Crystal, System, Method, Remark, Activation energy from the adsorbed state [eV], Transition-state energy relative to the separated reactants [eV], Energy barrier for the back reaction from the adsorbed product complex [eV]
(101) surface of α-cristobalite SiO2 with a single-silanol density of 4.9 nm⁻², "etch step (*CH2)SiF(CH3)2 + H2O(g) → *CH3 + SiF(CH3)2(OH)(g) (H2O breaking the last Si-C back bond), 1.63 nm² surface cell", HSE06-D3(BJ)//r2SCAN+rVV10, r2SCAN+rVV10 missed its lab check on barriers, 2.33, 1.69, 2.85